DFT results

BaScF5 (P4/mmm) by DFT-HSE06 → calculated band-gap energy 7.51 eV
PtGeS2Se (C2/m, #12) by rVV10 → calculated band-gap energy 0.64 eV
PbB2Se4 (I422) by DFT-HSE06 → calculated band-gap energy 2.59 eV
ordered Si0.5Ge0.5 (P3m1, #156), at 4.5 GPa by HLE16 → calculated band-gap energy 1.25 eV; vs observed: Si0.5Ge0.5 (alloy, amorphous): optical gap 1.45 eV (film, hydrogenated a-Si,Ge:H, about 50 at.% Ge, glow discharge, Tauc plot)
GaAl2Sb3 (Imm2, #44) by DFT-HSE06 → calculated band-gap energy 1.40 eV
LaRu2Si2N (I4/mmm), +1.5% uniaxial strain along [110] by optB88-vdW → calculated band-gap energy 0.00 eV
MgZrAuZn (F-43m, #216), on the lattice of MgZrAuAg by DFT-HSE06 → calculated band-gap energy 0.00 eV
ordered PbSnS1.5Te0.5 (Amm2, #38) by r2SCANh → calculated band-gap energy 0.83 eV
CaAgAs (P6_3mc, #186) by DFT (LDA) → calculated band-gap energy 0.27 eV
In3Ga2AlP6 (P3m1) by HSE12s → calculated band-gap energy 1.42 eV
ordered Cd0.2Hg0.8Te (I-4m2, #119) by B3PW91 → calculated band-gap energy 0.22 eV; vs observed: Cd0.2Hg0.8Te (alloy, F-43m): band gap 0.16 eV (298 K, optical absorption)
cesium magnesium iodide (P6_3/mmc, #194) by DD-r2SCANH → calculated band-gap energy 5.31 eV; vs observed: band gap 4.8 eV (CsNiCl3 type, approximate value)